First-principles data

When Ga<sub>4</sub>Al<sub>2</sub>P<sub>3</sub>As<sub>3</sub> (space group Pm, #6) (+1.2% strain applied along the [100] axis) is calculated with DFT (LDA), the hole mass (harmonic mean over directions) is 0.165 m_e.
When PbSn<sub>2</sub>Mg<sub>2</sub>Te<sub>5</sub> (space group I4mm, #107) is calculated with DFT-r2SCAN, the hole mass (harmonic mean over directions) is 0.127 m_e.
We ran EV93 on GeI<sub>2</sub> (space group P6<sub>3</sub>mc, #186) (in the GeAt<sub>2</sub> lattice) and found that its hole mass (harmonic mean over directions) is 1.760 m_e.
When Sr<sub>3</sub>SiSe (space group Imma, #74) is calculated with vdW-DF-C09 (remark: doubtful: the gap is so narrow that the bands may be inverted), the hole mass (harmonic mean over directions) is 0.969 m_e.
We ran DFT-r2SCAN on C<sub>3</sub>H<sub>6</sub>MoN<sub>2</sub>O<sub>6</sub> (space group P2<sub>1</sub>/m, #11) (under an applied pressure of 4.5 GPa) (remark: doubtful) and found that its hole mass (harmonic mean over directions) is 2.621 m_e.
We ran DFT-r2SCAN on NaGaAsH (space group P6<sub>3</sub>mc, #186) and found that its hole mass (harmonic mean over directions) is 0.223 m_e, its shear modulus (Hill average) is 27.49 GPa, its Young's modulus (Hill average) is 66.74 GPa, its elastic constant C11 is 107.9 GPa and its elastic constant C12 is 30.02 GPa.
When CO<sub>2</sub> (space group P4<sub>2</sub>/mnm, #136) (under an applied pressure of 0.5 GPa) is calculated with DFT (LDA) (remark: doubtful), the hole mass (harmonic mean over directions) is 2.579 m_e.
When Zn<sub>3</sub>P<sub>2</sub>O<sub>8</sub> (space group P-1, #2) (-2.25% strain applied along the [010] axis) is calculated with DFT-PBEsol, the hole mass (harmonic mean over directions) is 1.733 m_e, the energy relative to the unstrained cell is 1.197 meV/atom and the uniaxial stress, positive in tension is -1.469 GPa.
We ran r²SCAN+D3(BJ) on HSbS<sub>2</sub> (space group C2/m, #12) (remark: doubtful) and found that its hole mass (harmonic mean over directions) is 0.763 m_e.
When pyrite PtN<sub>2</sub> is calculated with DFT-PBEsol, the hole mass (harmonic mean over directions) is 0.272 m_e.
We ran vdW-DF3-opt1 on Zn<sub>2</sub>HgP<sub>6</sub>F<sub>6</sub> (space group C2/m, #12) and found that its hole mass (harmonic mean over directions) is 2.348 m_e.
We ran DFT-PBEsol on Pb2AcNaS4 (space group Cccm, orthorhombic) (remark: doubtful) and found that its hole mass (harmonic mean over directions) is 1.066 m_e.
We ran DFT-PBEsol on InGaAlSb<sub>3</sub> (space group Cm, #8) (remark: doubtful: the gap is so narrow that the bands may be inverted) and found that its hole mass (harmonic mean over directions) is 0.056 m_e.
When BeMg<sub>6</sub>Te<sub>7</sub> (space group R3, #146) is calculated with DFT-PBEsol, the hole mass (harmonic mean over directions) is 0.389 m_e, the shear modulus (Hill average) is 13.76 GPa, the Young's modulus (Hill average) is 36.96 GPa, the elastic constant C11 is 60.67 GPa and the elastic constant C12 is 29.76 GPa.
We ran WC on HgAlInS2Te2 (space group C2) and found that its hole mass (harmonic mean over directions) is 0.237 m_e.
When Pb2Hf2ZrO8 (space group C2/m) (at 5 GPa) is calculated with DFT-PBEsol, the hole mass (harmonic mean over directions) is 0.744 m_e and the median energy of the optical transitions is 6.950 eV.
When AuInGeSe2S2 (space group C2) (+0.8% uniaxial strain along [100]) is calculated with DFT (LDA) (remark: doubtful), the hole mass (harmonic mean over directions) is 1.255 m_e.
We ran optB88-vdW on Si<sub>2</sub>H<sub>4</sub>O<sub>2</sub>SSe (space group Pc, #7) (under an applied pressure of 3 GPa) and found that its hole mass (harmonic mean over directions) is 2.395 m_e.
We ran optB88-vdW on C10H2I2O2S2 (space group P21/c) (at 3 GPa) and found that its hole mass (harmonic mean over directions) is 1.337 m_e.
We ran DFT-r2SCAN on Cs<sub>3</sub>SO<sub>4</sub>F (space group P-43m, #215) (remark: doubtful) and found that its hole mass (harmonic mean over directions) is 2.922 m_e.
When C<sub>2</sub>H<sub>12</sub>Ga<sub>2</sub>N<sub>2</sub> (space group P2<sub>1</sub>/c, #14) is calculated with r²SCAN+D3(BJ) (remark: doubtful), the hole mass (harmonic mean over directions) is 3.534 m_e.
When Ga5Al3Se5S3 (space group P3m1) (at 1.5 GPa) is calculated with rev-vdW-DF2, the hole mass (harmonic mean over directions) is 0.368 m_e.
When Mg<sub>2</sub>HgZn<sub>2</sub>Se<sub>5</sub> (space group R3m, #160) is calculated with DFT-r2SCAN, the hole mass (harmonic mean over directions) is 0.351 m_e.
When Al<sub>2</sub>Ti<sub>2</sub>O<sub>7</sub> (space group C2/c, #15) is calculated with DFT-r2SCAN (remark: doubtful), the hole mass (harmonic mean over directions) is 2.886 m_e.
We ran r²SCAN+D3(BJ) on ordered Bi<sub>2</sub>S<sub>0.5</sub>Te<sub>2.5</sub> (space group Cm, #8) ([010]–[001] shear strain: +2.25%) and found that its hole mass (harmonic mean over directions) is 0.188 m_e, its energy relative to the unstrained cell is 1.344 meV/atom and its shear stress is 0.571 GPa.
We ran vdW-DF-cx on KTlZn<sub>2</sub>As<sub>2</sub> (space group P-3m1, #164) (in the KTlZn<sub>2</sub>P<sub>2</sub> lattice) and found that its hole mass (harmonic mean over directions) is 0.255 m_e.
When BTe (space group Fmm2, #42) ([010]–[100] shear strain: +2.25%) is calculated with DFT-HSE06 (remark: doubtful), the hole mass (harmonic mean over directions) is 0.280 m_e.
When BaRuO<sub>4</sub> (space group I4<sub>1</sub>/amd, #141) is calculated with DFT-PBEsol (remark: doubtful), the hole mass (harmonic mean over directions) is 4.574 m_e.
When Au<sub>3</sub>Bi<sub>3</sub>Te<sub>5</sub>Se (space group Cm, #8) is calculated with DFT-HSE06, the hole mass (harmonic mean over directions) is 0.269 m_e.
We ran DFT-r2SCAN on Cu2CdSiTe4 (space group Ama2) (+4.5% shear strain between [100] and [010]) and found that its hole mass (harmonic mean over directions) is 0.209 m_e, its energy relative to the unstrained cell is 2.761 meV/atom and its shear stress is 0.696 GPa.
We ran BLYP on Mg3N2 (space group P-3m1) (+1.5% biaxial strain in the (11-20) plane) and found that its hole mass (harmonic mean over directions) is 0.405 m_e, its energy relative to the unstrained cell is 3.044 meV/atom and its mean in-plane stress, positive in tension is 2.666 GPa.
When BaPb<sub>2</sub>Te<sub>3</sub> (space group P-3m1, #164) ((0001)-plane biaxial strain: +1%) is calculated with GLLB-SC (remark: doubtful), the hole mass (harmonic mean over directions) is 0.389 m_e.